DFT results

H-covered Si(001)-2×1, band of the wag of SiH2 bonded to two Si (2 modes per cell) at the reacting site before the step H* + H* → H2(g) (with both atoms from the first of two neighbouring top atoms that aren't dimerised (SiH-H and SiH-H); each site atom also has an outer H), 2.4 nm² cell | DFT (PBEsol) (remark: not checked against measurements; rough, from few k-points) | integrated IR absorption intensity per cell, summed over both in-plane polarisations: 1600 km/mol
amorphous SiO₂ with a surface OH density of 4.1 nm⁻², band of the Si-O stretch of OH bonded to Si (mixed with the motion of the slab's own bonds; the lower in wavenumber of 2 such; one mode per cell) at the reacting site after the step O-H* + SiMe3(NMe2) → O-SiMe2(NMe2)* + CH4, cell area 1.5 nm² | r²SCAN+rVV10 (remark: not checked against measurements; one small patch, and a learned potential made the glass; noisy force constants; the product may have lower forms) | IR band intensity per simulation cell (electric field along the surface normal): 6.8 km/mol